{"formula": "OH-terminated amorphous HfO2 (6.7 OH nm⁻²)", "case": "reaction [C4H10O3P]H* + HfI4 → [C4H10O3P]HfI3* + HI at a full inhibitor layer of butylphosphonic acid (bound by BuPO3H2 + OH* → PC4H10O3* + H2O; 3.3 per nm²), 1.19 nm² surface unit cell, gas-phase pressure of 10 Pa", "xc": "transition-state theory on ωB97M-V//r2SCAN+rVV10", "remark": "not checked against measurements; from a constrained structure, not a true saddle; one patch of a glass that a learned potential made; the top may be a constrained point on the way into the layer; with estimated vibrations", "lg(k_rev/s⁻¹), T = 250 °C": 3.3}
{"formula": "dehydrated surface of amorphous SiO2 bearing strained, exposed Si centers and 1.4 free OH groups per square nanometer", "case": "reaction Ru(EtCp)2 → RuC14H17* + H* (Ru(EtCp)2 = bis(ethylcyclopentadienyl)ruthenium) at a full inhibitor layer of butanethiol (bound by BuSH → C4H9S* + H*; 0.7 per nm²), 1.45 nm² surface unit cell, gas-phase pressure of 10 Pa", "xc": "transition-state theory on optB88-vdW//r2SCAN+rVV10", "remark": "not checked against measurements; from a constrained structure, not a true saddle; one patch of a glass that a learned potential made; the slab has a lower form; with estimated vibrations", "Arrhenius activation energy of the reaction from the adsorbed state at 250 °C [eV]": 2.03, "log10 of the surface reaction rate constant relative to the adsorbed state, k in s⁻¹, T = 250 °C": -8.5, "lg(k_rev/s⁻¹), T = 250 °C": 3.7, "log10(r_fwd / s⁻¹) per site at 250 °C, reverse reaction neglected": -12.7}
{"formula": "Ru(0001), with a quarter layer of O in hcp hollows (2×2)", "case": "reaction [C4H9S]* + HfCl4 → Cl* + [C4H9S]HfCl3 at a full inhibitor layer of butanethiol (bound by BuSH → C4H9S* + ½ H2; 5.7 per nm²), 1.76 nm² cell", "xc": "optB88-vdW//r2SCAN+rVV10", "remark": "not checked against measurements; from a constrained structure, not a true saddle; the top may be a constrained point on the way into the layer", "transition-state energy relative to the separated reactants [eV]": 2.24}
{"formula": "clean (100) surface of TiN", "case": "reaction [C2H3O2]* + Ru(EtCp)(NC4H4) → EtCp* + [C2H3O2]Ru(NC4H4)* (Ru(EtCp)(NC4H4) = (ethylcyclopentadienyl)(pyrrolyl)ruthenium) at a full inhibitor layer of acetic acid (bound by AcOH → C2H3O2* + ½ H2; 5.6 per nm²), lateral cell area: 1.78 nm²", "xc": "r2SCAN+rVV10", "remark": "not checked against measurements; from a constrained structure, not a true saddle; its electronic state is in doubt", "surface reaction barrier starting from the adsorbed state [eV]": 5.18}
{"formula": "β-Si3N4(0001) with Cl and NH coverages of 6.0 and 6.0 nm⁻²", "case": "tetrakis(dimethylamido)hafnium adsorbed, lateral cell area: 1.50 nm²", "xc": "ωB97M-V//r2SCAN+rVV10", "remark": "not checked against measurements", "molecular adsorption energy (negative if bound) [eV]": -0.69}
{"formula": "θ-TaN(0001) with a complete NH layer occupying the sites of the next N layer", "case": "tetrakis(dimethylamido)hafnium adsorbed, lateral cell area: 0.89 nm²", "xc": "RPBE//r2SCAN+rVV10", "remark": "not checked against measurements; a structure isn't fully relaxed; its electronic state is in doubt", "molecular adsorption energy (negative if bound) [eV]": 0.79}
{"formula": "clean Cu(110) surface", "case": "reaction Hf(NMe2)4 → Hf(NMe2)3* + NMe2* (Hf(NMe2)4 = tetrakis(dimethylamido)hafnium) at a full inhibitor layer of aniline (bound by aniline → C6H6N* + ½ H2; 3.7 per nm²), less one molecule per cell,, lateral cell area: 1.08 nm²", "xc": "r2SCAN+rVV10", "Bader charge on the reacting Cu atom in the transition state [e]": 0.24, "Bader charge on the reacting Hf atom in the transition state [e]": 2.41, "Bader charge on the reacting N atom in the transition state [e]": -1.12}
{"formula": "clean Mo(110) surface", "case": "MoCl5 adsorbed on a full inhibitor layer of FC6H4NH2 (bound by FC6H4NH2 → C6H5NF* + ½ H2; 2.6 per nm²), 1.54 nm² surface unit cell, gas-phase pressure of 10 Pa", "xc": "transition-state theory on optB88-vdW//r2SCAN+rVV10", "remark": "not checked against measurements; the adsorbed precursor is ionized, so this holds only at about one per cell; with estimated vibrations", "lg θ_eq for molecular adsorption at 400 °C, with no reactions considered": -0.8}
{"formula": "clean W(110) surface", "case": "MoCl5 adsorbed on a full inhibitor layer of acetone (bound by acetone → C3H5O* + ½ H2; 4.7 per nm²), 1.48 nm² surface unit cell, gas-phase pressure of 10 Pa", "xc": "transition-state theory on rev-vdW-DF2//r2SCAN+rVV10", "remark": "not checked against measurements; each molecule is taken to wait as the bound ion; the adsorbed precursor is ionized, so this holds only at about one per cell; with estimated vibrations", "lg θ_eq for molecular adsorption at 400 °C, with no reactions considered": -2.4}
{"formula": "amorphous WO3 with 4.1 OH per nm² (a model of tungsten's native oxide)", "case": "MoCl5 adsorbed on a full inhibitor layer of ethanol (bound by EtOH + OH* → C2H5O* + H2O; 3.4 per nm²), 1.46 nm² cell", "xc": "r2SCAN+rVV10", "remark": "one patch of a glass that a learned potential made", "shortest Mo–O distance between the molecule and the surface (Mo in the molecule, O in the surface) [angstrom]": 2.16, "Mo height of the precursor above the pristine layer's top heavy atom [angstrom]": -0.1, "net Bader charge of the adsorbed molecule [e]": -0.09}
{"formula": "Si(100)-(2×1), with one H on each dimer atom, carrying the product of Mo(PhEt)2 → Mo(PhEt)* + PhEt (with further changes of bonds)", "case": "reaction MoH2(PhEt)* + H2 → MoH2(H2)* + PhEt, 1.18 nm² cell, gas at 10 Pa", "xc": "transition-state theory on rev-vdW-DF2//r2SCAN+rVV10", "remark": "not checked against measurements; a lower path may exist; a structure isn't fully relaxed; the adsorbed product is no minimum; the precursor's own reaction is doubtful; the products lie above the transition state", "log10(net TOF / s⁻¹) at 150 °C, without competing reactions": -24.8, "log10(net TOF / s⁻¹) at 250 °C, without competing reactions": -18.4, "log10(net TOF / s⁻¹) at 350 °C, without competing reactions": -14.0, "log10(net TOF / s⁻¹) at 450 °C, without competing reactions": -11.0}
{"formula": "amorphous MoO3 with 4.1 OH per nm² (a model of molybdenum's native oxide)", "case": "reaction O-H* + Ru(EtCp)(dmpd) → O-Ru(EtCp)* + Hdmpd (Ru(EtCp)(dmpd) = (2,4-dimethylpentadienyl)(ethylcyclopentadienyl)ruthenium), 1.46 nm² cell, gas at 10 Pa", "xc": "transition-state theory on HSE06-D3(BJ)//r2SCAN+rVV10", "remark": "r2SCAN+rVV10 missed its lab check on sticking probabilities; an electron probably moves on adsorption; an upper limit; from a constrained structure, not a true saddle; its electronic state is in doubt; one patch of a glass that a learned potential made; the adsorbed molecule is an ion; with estimated vibrations", "log10(net TOF / s⁻¹) at 150 °C, without competing reactions": -10.6, "log10(net TOF / s⁻¹) at 250 °C, without competing reactions": -6.3, "log10(net TOF / s⁻¹) at 350 °C, without competing reactions": -3.4, "log10(net TOF / s⁻¹) at 450 °C, without competing reactions": -1.9}
{"formula": "amorphous Al2O3 with 7.2 OH per nm² after the reaction O-H* + Ru(C6H6)(chd) → O-Ru(C6H6)(chd·H)*", "case": "reaction Ru(C6H6)(chd·H)* + H2 → RuH(C6H6)* + chd·H2, lateral cell area: 1.11 nm²", "xc": "rev-vdW-DF2//r2SCAN+rVV10", "remark": "not checked against measurements; one patch of a glass that a learned potential made; the slab has a lower form", "final-state energy with products adsorbed, relative to reactants at infinite separation [eV]": 0.54, "ΔE, separated reactants → separated products [eV]": 1.51, "gaseous product desorption energy [eV]": 0.97}
{"formula": "bare Cu(111) as against amorphous InGaZnO4 with 6.9 × 10¹⁴ OH/cm²", "case": "initial uptake of tetrakis(ethylmethylamido)hafnium with no inhibitor, gas-phase precursor at a pressure of 10 Pa", "xc": "transition-state theory on rev-vdW-DF2//r2SCAN+rVV10 (no better than guessing on published processes)", "remark": "this method missed its lab check on sticking probabilities; first steps on ideal surfaces, not a film's selectivity; one patch of a glass that a learned potential made; the slab has a lower form; this approach missed its lab check on selectivity; uptake on Cu(111) may be too high; uptake on InGaZnO4 may be too high", "log10 of the uptake selectivity for Cu(111) over InGaZnO4 (ratio of rates) at 150 °C": 0.0, "log10 of the uptake selectivity for Cu(111) over InGaZnO4 (ratio of rates) at 250 °C": -0.4, "log10 of the uptake selectivity for Cu(111) over InGaZnO4 (ratio of rates) at 350 °C": -1.5}
{"formula": "hydroxylated hexagonal La2O3(0001) (10.0 OH/nm²)", "case": "reaction Ru(tmm)(CO)3 → Ru(tmm)(CO)2* + CO (Ru(tmm)(CO)3 = tricarbonyl(trimethylenemethane)ruthenium) at a full inhibitor layer of butanethiol (bound by BuSH + OH* → C4H9S* + H2O; 5.8 per nm²), less one molecule per cell,, 1.20 nm² surface unit cell, gas-phase pressure of 10 Pa", "xc": "transition-state theory on optB88-vdW//r2SCAN+rVV10", "remark": "not checked against measurements; from a constrained structure, not a true saddle; the slab has a lower form; the surface has many forms, and lower ones may exist; with estimated vibrations", "log10 of the surface reaction rate constant relative to the adsorbed state, k in s⁻¹, T = 250 °C": -24.9}